DFT results

Ti4TaC5 [I4/m] | HSEsol+SOC | calculated band gap Eg: 0.00 eV
ordered Al0.625Ga0.375P0.5As0.5 [Cm] | PET-MAD-S 1.6 (machine-learned potential) | B0: 72 GPa
yttrium monobismuthide [Pm-3m], in the unit cell of ScBi | rMS-RPBEl (remark: doubtful) | mean Fermi speed: 3.561 10⁵ m/s
lanthanum vanadium nickel oxide La2VNiO6 [R-3], (0001)-plane biaxial strain: +1% | r2SCAN (remark: not the ground state) | V/N: 11.9 Å³ per atom
Cs2PdIClBr2 [Pm] | PBEsol+DMFT | largest persistent d-electron local moment in the paramagnet: 0.023 Bohr magnetons | largest equal-time local magnetic moment of any d shell: 0.792 Bohr magnetons
Ga7N2P5 [I-4m2] | PBEsol | strong optical absorption onset E_onset at 10 μm⁻¹: 1.972 eV | reflectivity at 589 nm: 33.18 % | index of refraction at 589 nm: 3.619 | extinction coefficient κ (λ = 589 nm): 0.574 | index of refraction at 193 nm: 1.621 | extinction coefficient κ (λ = 193 nm): 2.709
iron rhodium silicide FeRh4Si2 [R-3m] | PBEsol | density of states within about 0.2 eV of the Fermi energy: 0.387 states/eV per atom | spin polarization near the Fermi level: -6.70 % | maximum site-projected spin moment: 3.032 Bohr magnetons | magneto-crystalline anisotropy energy per atom (positive values indicate an easy axis): 0.008 meV atom⁻¹ | E_MCA/V (easy axis positive): 0.092 MJ/m³ | μ_orb of the most magnetic element: 0.068 Bohr magnetons
magnesium cadmium zinc selenide Mg3Cd2ZnSe6 [P3m1] | MACE-MPA-0+D3(BJ) (machine-learned potential) | lowest zone-center optical phonon frequency (negative if imaginary): 21.87 1/cm